| Formula | System | Functional | Wiberg bond index of the Ge–O bond to the leaving group | Intrinsic atomic orbital (IAO) charge on the Ge center [e] | Leaving O atom charge (IAO) [e] |
|---|---|---|---|---|---|
| aqueous-phase TS2 for H₃O⁺ acid hydrolysis of the Ge-O bond in the GeO₂ model cluster Ge(OGeH₃)₂(OH)-OGeH₃ | 3 further explicit waters, etchant at 1 mol/L, associative path; at this point: H transfer | ωB97M-V/SMD//B3LYP-D4 | 0.76 | 1.73 | -0.91 |